DFT results

Compound, Symmetry, Case, Method, G [GPa], Young's modulus of elasticity [GPa], experimental value
Eu1 Ir4 Si3, P4/mmm, -, DFT-PBE, 88.3, 226, -
F2 O1 Sb2 Sr2 Ti2, I4/mmm, -, DFT-r2SCAN, 44, 108, -
Cs3 Na1 O18 Pb8, R-3m, -, r2SCAN+rVV10, 17, 46, -
Cr2 N1, Pnnm, NM calculation, DFT-PBE, 138, 357, "Cr2 N1 (hexagonal, P-31m): Young's modulus 313.8 GPa"
Co1 H1 O2, Pnnm, -, DFT-PBE, 136, 342, -
Pd4Al, I4/m, -, DFT-PBE, 36.4, 102, -
B6 Ta1 Ti2 Zr1, Amm2, -, DFT-r2SCAN, 234, 537, -
Mg1 Os2 Zr3, P4/mmm, -, DFT-r2SCAN, 77, 194, -
Ag2 In1 Tm1, Fm-3m, -, DFT-PBE, 23.3, 64, -
Ag1 As1 Sr1, P63/mmc, -, r2SCAN+rVV10, 37, 92, -
KIr2Si2, I4/mmm, -, DFT-r2SCAN, 58, 131, -
Cu1 Pa2 Tc1, Fm-3m, -, DFT-r2SCAN, 12, 34, -
Re1 Ta1 W1, Cmmm, -, DFT-r2SCAN, 155, 397, -
Na3 Ni10 O20, P2/m, -, r2SCAN+rVV10, 44, 110, -
Mg4 Ni1 O5, R-3m, -, r2SCAN+U, 129, 312, -
V5C3H2, R-3m, -, DFT-r2SCAN, 144, 363, -
Ge3 La1 Ru1, I4mm, -, DFT-r2SCAN, 52.5, 135, -
Nb2B3, Cmcm, -, DFT-r2SCAN, 220.3, 527, -
B6 Ce1 W2, Immm, -, DFT-r2SCAN, 193, 464, -
As3 Cd4 Rb1, P4/mmm, -, r2SCAN+rVV10, 15.4, 39.9, -
HoAu3, Pmmn, -, DFT-PBE, 29.3, 81, -
ThCl4, I41/amd, -, DFT-r2SCAN, 19, 48, -
La2IrAs2, P63/mmc, -, DFT-r2SCAN, 34, 91, -
C2 Ho1 Li1 N4, C2/m, -, r2SCAN+rVV10, 21.5, 58, -